Simulation summary

Within transition-state theory on ωB97M-V//r²SCAN+rVV10 with a CCSD(T) cluster correction, the reaction GeH4(g) + H* → GeH3* + H2(g) (exchange with a surface group; the two bonds swap partners) at a surface Si atom on hydrogen-covered silicon (001)-2×1 surface with its in-plane lattice parameter changed by −3.0% (surface supercell of 2.22 nm²) (remark: not checked against measurements; a lower path may exist) is found to have a log10 of the reaction rate per free site in s⁻¹ from the gas at 1 Torr and 400 °C of -17.4, a log10 of the reaction rate per free site in s⁻¹ from the gas at 1 Torr and 600 °C of -12.5, a log10 of the reaction rate per free site in s⁻¹ from the gas at 1 Torr and 800 °C of -9.4, a log10 of the reaction rate per free site in s⁻¹ from the gas at 1 Torr and 1000 °C of -7.2 and a log10[k(400 °C)/s⁻¹], starting from the adsorbed state of -9.8. The etch step (*Si)2SiF2 + HF(g) → (*Si)SiF3 + *SiH (HF breaking the Si-Si back bond; once the site has reacted with 1 F2) on Si0.5Ge0.5(100)-(2×1), with one F on each dimer atom (at the Si that starts bonded to F at 1.59, F at 1.59, Si at 2.33 and Si at 2.34 Å, whose 2.34 Å bond breaks, 1.22 nm² cell) was studied in transition-state theory on HSE06-D3(BJ)//r²SCAN+rVV10 (remark: r2SCAN+rVV10 missed its lab check on barriers; one random arrangement of the alloy), where its log10 of the reaction rate per free site in s⁻¹ from the gas phase at 1 Torr and 25 °C equals -17.3, its log10 of the reaction rate per free site in s⁻¹ from the gas phase at 1 Torr and 250 °C equals -8.9, its log10 of the reaction rate per free site in s⁻¹ from the gas phase at 1 Torr and 600 °C equals -4.3, its log base 10 of the per-second reaction rate constant of the adsorbed species at 25 °C equals -13.8, its log base 10 of the per-second reaction rate constant of the adsorbed species at 250 °C equals -2.8 and its log base 10 of the per-second reaction rate constant of the adsorbed species at 600 °C equals 3.1. The reaction AsH3(g) + CH3* → AsH2* + CH4(g) (exchange with a surface group; the molecule's H atom bonds to the surface group's C atom, and the rest of the molecule stays on the surface) at a surface Ga atom on otherwise clean GaAs(111)A-2×2 (adjacent As-H group, surface supercell of 1.66 nm²) was studied in transition-state theory on RPBE//r²SCAN+rVV10 (remark: not checked against measurements), where its log10 of the reaction rate per free site in s⁻¹ from the gas at 1 Torr and 400 °C equals -6.5, its log10 of the reaction rate per free site in s⁻¹ from the gas at 1 Torr and 550 °C equals -4.9 and its log10 of the reaction rate per free site in s⁻¹ from the gas at 1 Torr and 700 °C equals -3.8. Within transition-state theory on RPBE//r²SCAN+rVV10, the reaction SiH4(g) → SiH3* + H* (dissociative adsorption; SiH3 goes to the Sn atom and H to the Ge atom) at neighbouring atoms of two dimers in one row (bare Ge and bare Sn) on clean germanium (001) surface with a 2×1 reconstruction (surface supercell of 2.56 nm²) (remark: r2SCAN+rVV10 missed its lab check on barriers) is found to have a log10 of the reaction rate per free site in s⁻¹ from the gas at 1 Torr and 300 °C of -4.7, a log10 of the reaction rate per free site in s⁻¹ from the gas at 1 Torr and 400 °C of -3.6 and a log10 of the reaction rate per free site in s⁻¹ from the gas at 1 Torr and 500 °C of -2.7. Within transition-state theory on ωB97M-V//r²SCAN+rVV10, the reaction O-H* + SiH4 → O-SiH3* + H2 (first ligand exchange) on α-cristobalite SiO2(101) with 4.9 Q3 silanols (single Si-OH) per nm² (surface supercell of 1.63 nm²) (remark: r2SCAN+rVV10 missed its lab check on barriers) is found to have a log10 of the reaction rate per free site in s⁻¹ from the gas at 1 Torr and 100 °C of -17.7, a log10 of the reaction rate per free site in s⁻¹ from the gas at 1 Torr and 200 °C of -13.5, a log10 of the reaction rate per free site in s⁻¹ from the gas at 1 Torr and 300 °C of -10.7, a log10 of the reaction rate per free site in s⁻¹ from the gas at 1 Torr and 400 °C of -8.7, a log10[k(100 °C)/s⁻¹], starting from the adsorbed state of -11.5 and a log10[k(200 °C)/s⁻¹], starting from the adsorbed state of -6.8. Within transition-state theory on HSE06-D3(BJ)//r²SCAN+rVV10, the reaction H(g) + Cl* → HCl(g) (abstraction by a radical) at a surface Si atom on Cl-covered Si0.75Ge0.25(001)-2×1, strained to the lattice of Si (−1.0%) (2.36 nm² cell) (remark: r2SCAN+rVV10 missed its lab check on barriers; one random arrangement of the alloy) is found to have a log10 of the reaction rate per free site in s⁻¹ from the gas at 1 Torr and 400 °C of 3.4, a log10 of the reaction rate per free site in s⁻¹ from the gas at 1 Torr and 600 °C of 4.0, a log10 of the reaction rate per free site in s⁻¹ from the gas at 1 Torr and 800 °C of 4.4 and a log10 of the reaction rate per free site in s⁻¹ from the gas at 1 Torr and 1000 °C of 4.7. Within transition-state theory on RPBE//r²SCAN+rVV10, the etch step (*N)3Si(NH2) + H2O(g) → (*N)3Si(OH) + NH3(g) (H2O replacing NH2) on Si3N4 (amorphous, surface NH2: 4.3 nm⁻², surface NH: 4.3 nm⁻²) (Si site, reactant r(Si-N) = 1.73, 1.73, 1.79, 1.79 Å, rupture of the 1.73 Å bond, A_cell = 1.16 nm²) (remark: r2SCAN+rVV10 missed its lab check on barriers; its edge-sharing tetrahedra may be unusually reactive; one patch of a glass that a learned potential made; one site of one small amorphous model; the surface is metastable, as it has a lower form) is found to have a log10 of the reaction rate per free site in s⁻¹ from the gas phase at 1 Torr and 250 °C of -9.3, a log10 of the reaction rate per free site in s⁻¹ from the gas phase at 1 Torr and 600 °C of -4.9, a log base 10 of the per-second reaction rate constant of the adsorbed species at 25 °C of -10.3 and a log base 10 of the per-second reaction rate constant of the adsorbed species at 250 °C of -0.7. Within transition-state theory on HSE06-D3(BJ)//r²SCAN+rVV10, the etch step SOCl2(g) → Cl (on 3 Mo) + SOCl (near the surface, with no covalent bond to it) (SOCl2 breaking its S-Cl bond) on monolayer MoS2, with one top S in 16 missing (1.40 nm² cell) (remark: not checked against measurements; the path was followed in a higher electronic state) is found to have a log10 of the reaction rate per free site in s⁻¹ from the gas phase at 1 Torr and 25 °C of 4.5, a log10 of the reaction rate per free site in s⁻¹ from the gas phase at 1 Torr and 250 °C of 3.0, a log10 of the reaction rate per free site in s⁻¹ from the gas phase at 1 Torr and 600 °C of 2.5, a log base 10 of the per-second reaction rate constant of the adsorbed species at 25 °C of 7.2, a log base 10 of the per-second reaction rate constant of the adsorbed species at 250 °C of 9.3 and a log base 10 of the per-second reaction rate constant of the adsorbed species at 600 °C of 10.5. Within transition-state theory on r²SCAN+rVV10, the reaction SiH4(g) → SiH3* + H* (dissociative adsorption) at two neighbouring atoms of a step's edge (bare Si and bare Si) on otherwise H-covered 4H-SiC(000-1) with bilayer steps (2.62 nm² cell) (remark: this method missed its lab check on barriers; a barrierless path may exist; a spin crossing wasn't calculated; a structure isn't fully relaxed; its electronic state is in doubt) is found to have a log10 of the reaction rate per free site in s⁻¹ from the gas at 1 Torr and 1100 °C of 3.9, a log10 of the reaction rate per free site in s⁻¹ from the gas at 1 Torr and 1350 °C of 3.9 and a log10 of the reaction rate per free site in s⁻¹ from the gas at 1 Torr and 1600 °C of 4.0. The etch step (*NH)(*O)SiF2 + HF(g) → (*O)SiF3···*NH2 (HF adding across the Si-N back bond; once the site has reacted with 1 HF) on amorphous Si2N2O with NH2, OH and NH surface densities of 1.7, 3.4 and 3.4 nm⁻², respectively (at the Si initially coordinated to two F (1.58, 1.60 Å), one O (1.62 Å) and one N (1.68 Å), 1.18 nm² surface cell) was studied in transition-state theory on HSE06-D3(BJ)//r²SCAN+rVV10 (remark: r2SCAN+rVV10 missed its lab check on barriers; a higher saddle may lie on the way; its edge-sharing tetrahedra may be unusually reactive; one patch of a glass that a learned potential made; one site of one small amorphous model; the surface is metastable, as it has a lower form), where its log10 of the reaction rate per free site in s⁻¹ from the gas phase at 1 Torr and 250 °C equals -3.1, its log10 of the reaction rate per free site in s⁻¹ from the gas phase at 1 Torr and 600 °C equals -1.1, its log base 10 of the per-second reaction rate constant of the adsorbed species at 25 °C equals -8.6, its log base 10 of the per-second reaction rate constant of the adsorbed species at 250 °C equals 0.1 and its log base 10 of the per-second reaction rate constant of the adsorbed species at 600 °C equals 4.8. Within transition-state theory on RPBE//r²SCAN+rVV10, the reaction Si2H6(g) → Si2H5* + H* (dissociative adsorption; Si2H5 goes to the P atom and H to the Si atom) at the two atoms of one dimer (bare Si and bare P) on clean silicon (001) surface with a 2×1 reconstruction (surface supercell of 2.36 nm²) (remark: r2SCAN+rVV10 missed its lab check on barriers) is found to have a log10 of the reaction rate per free site in s⁻¹ from the gas at 1 Torr and 400 °C of -3.1, a log10 of the reaction rate per free site in s⁻¹ from the gas at 1 Torr and 600 °C of -2.0, a log10 of the reaction rate per free site in s⁻¹ from the gas at 1 Torr and 800 °C of -1.2 and a log10 of the reaction rate per free site in s⁻¹ from the gas at 1 Torr and 1000 °C of -0.7. The reaction AlCl3(g) + H* → AlCl2* + HCl(g) (exchange with a surface group; the molecule's Cl atom bonds to the surface group's H atom, and the rest of the molecule stays on the surface) at a surface Ga atom on H-passivated GaN(0001) (θ_H = 0.75 ML, cell area 1.05 nm²) was studied in transition-state theory on HSE06-D3(BJ)//r²SCAN+rVV10 (remark: not checked against measurements; the products lie above the transition state), where its log10 of the reaction rate per free site in s⁻¹ from the gas at 1 Torr and 1100 °C equals 4.2, its base-10 logarithm of the rate constant (s⁻¹) at 700 °C, with an intermediate as the initial state equals 6.3, its base-10 logarithm of the rate constant (s⁻¹) at 900 °C, with an intermediate as the initial state equals 7.5 and its base-10 logarithm of the rate constant (s⁻¹) at 1100 °C, with an intermediate as the initial state equals 8.3. The etch step *Hf + *OH + HBr(g) → *Hf-Br + H2O(g) (HBr turning OH into H2O) on aminated monoclinic HfO2(001) with bridging NH2 and OH densities of 3.8 and 3.8 nm⁻² (cell area 1.06 nm²) was studied in transition-state theory on r²SCAN+rVV10 (remark: not checked against measurements; a lower path may exist; the products lie above the transition state; the surface is metastable, as it has a lower form), where its log10 of the reaction rate per free site (s⁻¹) from the gas at 1 Torr and 600 °C equals 4.0. Within transition-state theory on HSE06-D3(BJ)//r²SCAN+rVV10, the etch step (*Ge)2(*GeCl)GeCl + H2O(g) → (*Ge)2(*GeCl)Ge(OH) + HCl(g) (H2O replacing Cl) on Ge(100)-(2×1), with one Cl on each dimer atom (1.28 nm² cell) (remark: r2SCAN+rVV10 missed its lab check on barriers; the products lie above the transition state) is found to have a log10 of the reaction rate per free site in s⁻¹ from the gas phase at 1 Torr and 25 °C of -5.5, a log10 of the reaction rate per free site in s⁻¹ from the gas phase at 1 Torr and 250 °C of -2.4, a log10 of the reaction rate per free site in s⁻¹ from the gas phase at 1 Torr and 600 °C of -0.6, a log base 10 of the per-second reaction rate constant of the adsorbed species at 25 °C of -2.8, a log base 10 of the per-second reaction rate constant of the adsorbed species at 250 °C of 3.5 and a log base 10 of the per-second reaction rate constant of the adsorbed species at 600 °C of 6.8. The etch step *Zr + *OH + HBr(g) → *Zr-Br + H2O(g) (HBr turning OH into H2O; once the site has reacted with 1 HBr) on bare (-111) surface of monoclinic ZrO2 (cell area 1.33 nm²) was studied in transition-state theory on ωB97M-V//r²SCAN+rVV10 (remark: not checked against measurements), where its log10 of the reaction rate per free site (s⁻¹) from the gas at 1 Torr and 600 °C equals 4.2, its log10 of the kinetic constant in s⁻¹ for the adsorbed molecule passing over the barrier at 25 °C equals 9.9, its log10 of the kinetic constant in s⁻¹ for the adsorbed molecule passing over the barrier at 250 °C equals 10.8 and its log10 of the kinetic constant in s⁻¹ for the adsorbed molecule passing over the barrier at 600 °C equals 11.3. Within transition-state theory on r²SCAN+rVV10, the reaction PH3(g) → PH2* + H* (dissociative adsorption; PH2 goes to the Ga atom and H to the P atom) at two bonded surface atoms (bare Ga and bare P) on clean (110) GaP (simulation cell of area 1.25 nm²) (remark: this method missed its lab check on barriers) is found to have a log10 of the reaction rate per free site (s⁻¹) from the gas phase at 1 Torr and 400 °C of -0.4, a log10 of the reaction rate per free site (s⁻¹) from the gas phase at 1 Torr and 550 °C of 0.2, a log10 of the reaction rate per free site (s⁻¹) from the gas phase at 1 Torr and 700 °C of 0.6, a base-10 log of the elementary-step rate constant, in s⁻¹, from the adsorbed initial state at 400 °C of 3.8, a base-10 log of the elementary-step rate constant, in s⁻¹, from the adsorbed initial state at 550 °C of 5.4 and a base-10 log of the elementary-step rate constant, in s⁻¹, from the adsorbed initial state at 700 °C of 6.6.